{"compound": "monoclinic Cd₄GeSe₆", "space_group": "Cc", "method": "Boltzmann equation in r²SCAN", "off-diagonal fraction κ_OD/κ_L at 300 K (BTE, r2SCAN) [%]": 14.10, "max-to-min anisotropy ratio of the phonon thermal conductivity at 300 K from r²SCAN BTE calculations": 1.20, "smallest eigenvalue of the κ_L tensor at 300 K (r2SCAN-BTE) [W/mK]": 0.86, "mean relative phonon linewidth at 300 K (BTE, r2SCAN) [%]": 2.88, "mean κ_lat at T = 300 K obtained by solving the phonon Boltzmann equation with r2SCAN force constants [W/mK]": 0.96}
{"compound": "orthorhombic S₂Sc₂Te", "space_group": "Immm", "method": "Boltzmann equation in r²SCAN", "off-diagonal fraction κ_OD/κ_L at 300 K (BTE, r2SCAN) [%]": 2.37, "max-to-min anisotropy ratio of the phonon thermal conductivity at 300 K from r²SCAN BTE calculations": 1.52, "smallest eigenvalue of the κ_L tensor at 300 K (r2SCAN-BTE) [W/mK]": 4.93, "mean relative phonon linewidth at 300 K (BTE, r2SCAN) [%]": 2.95, "mean κ_lat at T = 300 K obtained by solving the phonon Boltzmann equation with r2SCAN force constants [W/mK]": 6.60, "isotropically averaged lattice contribution to the thermal conductivity for a crystallite size of 50 nm at 300 K (DFT, r2SCAN) [W/mK]": 3.5}
{"compound": "triclinic BrErMoO₄", "space_group": "P1̄", "method": "Boltzmann equation in r²SCAN", "off-diagonal fraction κ_OD/κ_L at 300 K (BTE, r2SCAN) [%]": 22.98, "max-to-min anisotropy ratio of the phonon thermal conductivity at 300 K from r²SCAN BTE calculations": 1.69, "smallest eigenvalue of the κ_L tensor at 300 K (r2SCAN-BTE) [W/mK]": 0.96, "mean relative phonon linewidth at 300 K (BTE, r2SCAN) [%]": 3.18, "Tr(κ_L)/3 (r2SCAN, T = 300 K) [W/mK]": 1.28}
{"compound": "rhombohedral O₂RbSc", "space_group": "R3̄m", "method": "Boltzmann equation in r²SCAN", "off-diagonal fraction κ_OD/κ_L at 300 K (BTE, r2SCAN) [%]": 2.23, "max-to-min anisotropy ratio of the phonon thermal conductivity at 300 K from r²SCAN BTE calculations": 1.60, "smallest eigenvalue of the κ_L tensor at 300 K (r2SCAN-BTE) [W/mK]": 6.13, "mean relative phonon linewidth at 300 K (BTE, r2SCAN) [%]": 2.55, "Tr(κ_L)/3 (r2SCAN, T = 300 K) [W/mK]": 8.6}
{"compound": "monoclinic BeCuGaSe₃", "space_group": "Cm", "method": "Boltzmann equation in r²SCAN", "off-diagonal fraction κ_OD/κ_L at 300 K (BTE, r2SCAN) [%]": 0.66, "max-to-min anisotropy ratio of the phonon thermal conductivity at 300 K from r²SCAN BTE calculations": 1.33, "smallest eigenvalue of the κ_L tensor at 300 K (r2SCAN-BTE) [W/mK]": 9.16, "mean relative phonon linewidth at 300 K (BTE, r2SCAN) [%]": 1.25, "mean κ_lat at T = 300 K obtained by solving the phonon Boltzmann equation with r2SCAN force constants [W/mK]": 10.59}
{"compound": "tetragonal Ge₂O₇Sr₃", "space_group": "I4/mmm", "method": "Boltzmann equation in r²SCAN", "off-diagonal fraction κ_OD/κ_L at 300 K (BTE, r2SCAN) [%]": 6.96, "max-to-min anisotropy ratio of the phonon thermal conductivity at 300 K from r²SCAN BTE calculations": 1.76, "r2SCAN phonon thermal conductivity κ_ph in the direction of poorest heat conduction at 300 K [W/mK]": 5.16, "mean relative phonon linewidth at 300 K (BTE, r2SCAN) [%]": 2.51, "mean κ_lat at T = 300 K obtained by solving the phonon Boltzmann equation with r2SCAN force constants [W/mK]": 7.77}
{"compound": "cubic Al₅Bi₃O₁₂", "space_group": "Ia3̄d", "method": "Boltzmann equation in r²SCAN", "off-diagonal fraction κ_OD/κ_L at 300 K (BTE, r2SCAN) [%]": 50.23, "max-to-min anisotropy ratio of the phonon thermal conductivity at 300 K from r²SCAN BTE calculations": 1.00, "smallest eigenvalue of the κ_L tensor at 300 K (r2SCAN-BTE) [W/mK]": 2.19, "mean fractional phonon linewidth ⟨Γ/ω⟩ at T = 300 K from r²SCAN [%]": 3.6, "Tr(κ_L)/3 (r2SCAN, T = 300 K) [W/mK]": 2.19}
{"compound": "monoclinic LuO₆TaTi", "space_group": "P2₁/c", "method": "Boltzmann equation in r²SCAN", "off-diagonal fraction κ_OD/κ_L at 300 K (BTE, r2SCAN) [%]": 16.00, "max-to-min anisotropy ratio of the phonon thermal conductivity at 300 K from r²SCAN BTE calculations": 1.64, "r2SCAN phonon thermal conductivity κ_ph in the direction of poorest heat conduction at 300 K [W/mK]": 2.61, "mean relative phonon linewidth at 300 K (BTE, r2SCAN) [%]": 2.10, "mean κ_lat at T = 300 K obtained by solving the phonon Boltzmann equation with r2SCAN force constants [W/mK]": 3.28}
{"compound": "orthorhombic MgS₃Zn₂", "space_group": "Cmc2₁", "method": "Boltzmann equation in r²SCAN", "off-diagonal fraction κ_OD/κ_L at 300 K (BTE, r2SCAN) [%]": 0.90, "max-to-min anisotropy ratio of the phonon thermal conductivity at 300 K from r²SCAN BTE calculations": 1.16, "smallest eigenvalue of the κ_L tensor at 300 K (r2SCAN-BTE) [W/mK]": 14.42, "mean relative phonon linewidth at 300 K (BTE, r2SCAN) [%]": 1.33, "mean κ_lat at T = 300 K obtained by solving the phonon Boltzmann equation with r2SCAN force constants [W/mK]": 15.57, "isotropically averaged lattice contribution to the thermal conductivity for a crystallite size of 20 nm at 300 K (DFT, r2SCAN) [W/mK]": 2.82}
{"compound": "triclinic GeK₂Se₃", "space_group": "P1̄", "method": "Boltzmann equation in r²SCAN+rVV10", "off-diagonal fraction κ_OD/κ_L at 300 K (BTE, r2SCAN) [%]": 21.45, "max-to-min anisotropy ratio of the phonon thermal conductivity at 300 K from r²SCAN BTE calculations": 1.66, "smallest eigenvalue of the κ_L tensor at 300 K (r2SCAN-BTE) [W/mK]": 0.50, "mean relative phonon linewidth at 300 K (BTE, r2SCAN) [%]": 5.22, "mean κ_lat at T = 300 K obtained by solving the phonon Boltzmann equation with r2SCAN force constants [W/mK]": 0.66}
{"compound": "orthorhombic GaO₅ScSr₂", "space_group": "Ima2", "method": "Boltzmann equation in r²SCAN", "off-diagonal fraction κ_OD/κ_L at 300 K (BTE, r2SCAN) [%]": 18.94, "max-to-min anisotropy ratio of the phonon thermal conductivity at 300 K from r²SCAN BTE calculations": 1.03, "r2SCAN phonon thermal conductivity κ_ph in the direction of poorest heat conduction at 300 K [W/mK]": 3.05, "mean relative phonon linewidth at 300 K (BTE, r2SCAN) [%]": 3.25, "mean κ_lat at T = 300 K obtained by solving the phonon Boltzmann equation with r2SCAN force constants [W/mK]": 3.11}
{"compound": "triclinic Ca₅Ge₃O₁₁", "space_group": "P1̄", "method": "Boltzmann equation in r²SCAN", "off-diagonal fraction κ_OD/κ_L at 300 K (BTE, r2SCAN) [%]": 33.27, "ratio of the largest to the smallest principal lattice thermal conductivity at 300 K calculated with r2SCAN": 1.51, "r2SCAN phonon thermal conductivity κ_ph in the direction of poorest heat conduction at 300 K [W/mK]": 1.55, "mean fractional phonon linewidth ⟨Γ/ω⟩ at T = 300 K from r²SCAN [%]": 3.1, "mean κ_lat at T = 300 K obtained by solving the phonon Boltzmann equation with r2SCAN force constants [W/mK]": 2.03}
{"compound": "monoclinic MoO₆Y₂", "method": "Boltzmann equation in r²SCAN", "off-diagonal fraction κ_OD/κ_L at 300 K (BTE, r2SCAN) [%]": 21.12, "max-to-min anisotropy ratio of the phonon thermal conductivity at 300 K from r²SCAN BTE calculations": 1.44, "r2SCAN phonon thermal conductivity κ_ph in the direction of poorest heat conduction at 300 K [W/mK]": 2.54, "mean relative phonon linewidth at 300 K (BTE, r2SCAN) [%]": 2.38, "mean κ_lat at T = 300 K obtained by solving the phonon Boltzmann equation with r2SCAN force constants [W/mK]": 3.00}
{"compound": "monoclinic Cu₂GeHgS₃Se", "space_group": "Cm", "method": "Boltzmann equation in r²SCAN", "off-diagonal fraction κ_OD/κ_L at 300 K (BTE, r2SCAN) [%]": 6.85, "ratio of the largest to the smallest principal lattice thermal conductivity at 300 K calculated with r2SCAN": 1.77, "r2SCAN phonon thermal conductivity κ_ph in the direction of poorest heat conduction at 300 K [W/mK]": 1.06, "mean fractional phonon linewidth ⟨Γ/ω⟩ at T = 300 K from r²SCAN [%]": 3.7, "mean κ_lat at T = 300 K obtained by solving the phonon Boltzmann equation with r2SCAN force constants [W/mK]": 1.54}
{"compound": "tetragonal AlCd₂CuTe₄", "space_group": "I4̄2m", "method": "Boltzmann equation in r²SCAN+rVV10", "off-diagonal fraction κ_OD/κ_L at 300 K (BTE, r2SCAN) [%]": 2.12, "max-to-min anisotropy ratio of the phonon thermal conductivity at 300 K from r²SCAN BTE calculations": 1.27, "smallest eigenvalue of the κ_L tensor at 300 K (r2SCAN-BTE) [W/mK]": 3.62, "mean relative phonon linewidth at 300 K (BTE, r2SCAN) [%]": 1.71, "mean κ_lat at T = 300 K obtained by solving the phonon Boltzmann equation with r2SCAN force constants [W/mK]": 4.26}
{"compound": "cubic ordered Mg₀.₇₅Zn₀.₂₅Te", "space_group": "P4̄3m", "method": "Boltzmann equation in r²SCAN+rVV10", "off-diagonal fraction κ_OD/κ_L at 300 K (BTE, r2SCAN) [%]": 1.48, "max-to-min anisotropy ratio of the phonon thermal conductivity at 300 K from r²SCAN BTE calculations": 1.00, "smallest eigenvalue of the κ_L tensor at 300 K (r2SCAN-BTE) [W/mK]": 11.02, "mean relative phonon linewidth at 300 K (BTE, r2SCAN) [%]": 0.98, "mean phonon thermal conductivity κ_ph at 300 K calculated using r2SCAN with van der Waals corrections [W/mK]": 11.02}
{"compound": "tetragonal BeO₂Zn", "space_group": "I4̄2d", "method": "Boltzmann equation in r²SCAN", "off-diagonal fraction κ_OD/κ_L at 300 K (BTE, r2SCAN) [%]": 1.13, "max-to-min anisotropy ratio of the phonon thermal conductivity at 300 K from r²SCAN BTE calculations": 1.20, "smallest eigenvalue of the κ_L tensor at 300 K (r2SCAN-BTE) [W/mK]": 23.50, "mean relative phonon linewidth at 300 K (BTE, r2SCAN) [%]": 0.89, "mean κ_lat at T = 300 K obtained by solving the phonon Boltzmann equation with r2SCAN force constants [W/mK]": 26.70, "isotropically averaged lattice contribution to the thermal conductivity for a crystallite size of 20 nm at 300 K (DFT, r2SCAN) [W/mK]": 5.77}
{"compound": "tetragonal KLiTe", "space_group": "P4/nmm", "method": "Boltzmann equation in r²SCAN+rVV10", "off-diagonal fraction κ_OD/κ_L at 300 K (BTE, r2SCAN) [%]": 2.00, "max-to-min anisotropy ratio of the phonon thermal conductivity at 300 K from r²SCAN BTE calculations": 1.96, "smallest eigenvalue of the κ_L tensor at 300 K (r2SCAN-BTE) [W/mK]": 1.73, "mean relative phonon linewidth at 300 K (BTE, r2SCAN) [%]": 1.80, "mean κ_lat at T = 300 K obtained by solving the phonon Boltzmann equation with r2SCAN force constants [W/mK]": 2.83}
{"compound": "rhombohedral Ba₃Ir₂O₉", "space_group": "R3̄c", "method": "Boltzmann equation in r²SCAN", "off-diagonal fraction κ_OD/κ_L at 300 K (BTE, r2SCAN) [%]": 11.27, "mean fractional phonon linewidth ⟨Γ/ω⟩ at T = 300 K from r²SCAN [%]": 1.9}
{"compound": "triclinic B₇Na₃O₁₂", "space_group": "P1̄", "method": "Boltzmann equation in r²SCAN", "off-diagonal fraction κ_OD/κ_L at 300 K (BTE, r2SCAN) [%]": 32.80, "max-to-min anisotropy ratio of the phonon thermal conductivity at 300 K from r²SCAN BTE calculations": 1.54, "smallest eigenvalue of the κ_L tensor at 300 K (r2SCAN-BTE) [W/mK]": 1.47, "mean relative phonon linewidth at 300 K (BTE, r2SCAN) [%]": 3.55, "Tr(κ_L)/3 (r2SCAN, T = 300 K) [W/mK]": 1.82}
{"compound": "CaMn2P2", "space_group": "P-3m1", "method": "Boltzmann equation in r²SCAN", "off-diagonal fraction κ_OD/κ_L at 300 K (BTE, r2SCAN) [%]": 0.95, "mean relative phonon linewidth at 300 K (BTE, r2SCAN) [%]": 1.25}
{"compound": "tetragonal Al₂SiTe", "space_group": "I4̄2d", "method": "Boltzmann equation in r²SCAN", "off-diagonal fraction κ_OD/κ_L at 300 K (BTE, r2SCAN) [%]": 1.00, "max-to-min anisotropy ratio of the phonon thermal conductivity at 300 K from r²SCAN BTE calculations": 1.10, "smallest eigenvalue of the κ_L tensor at 300 K (r2SCAN-BTE) [W/mK]": 14.77, "mean relative phonon linewidth at 300 K (BTE, r2SCAN) [%]": 0.70, "Tr(κ_L)/3 (r2SCAN, T = 300 K) [W/mK]": 15.8}
{"compound": "HgCd4Te5", "space_group": "R3m", "method": "Boltzmann equation in r²SCAN", "off-diagonal fraction κ_OD/κ_L at 300 K (BTE, r2SCAN) [%]": 6.61, "max-to-min anisotropy ratio of the phonon thermal conductivity at 300 K from r²SCAN BTE calculations": 1.40, "smallest eigenvalue of the κ_L tensor at 300 K (r2SCAN-BTE) [W/mK]": 1.18, "mean relative phonon linewidth at 300 K (BTE, r2SCAN) [%]": 4.31, "Tr(κ_L)/3 (r2SCAN, T = 300 K) [W/mK]": 1.5}
{"compound": "cubic cadmium cobaltite", "space_group": "Fd3̄m", "method": "Boltzmann equation in r²SCAN", "off-diagonal fraction κ_OD/κ_L at 300 K (BTE, r2SCAN) [%]": 3.56, "max-to-min anisotropy ratio of the phonon thermal conductivity at 300 K from r²SCAN BTE calculations": 1.00, "smallest eigenvalue of the κ_L tensor at 300 K (r2SCAN-BTE) [W/mK]": 20.42, "mean fractional phonon linewidth ⟨Γ/ω⟩ at T = 300 K from r²SCAN [%]": 0.6, "Tr(κ_L)/3 (r2SCAN, T = 300 K) [W/mK]": 20.42}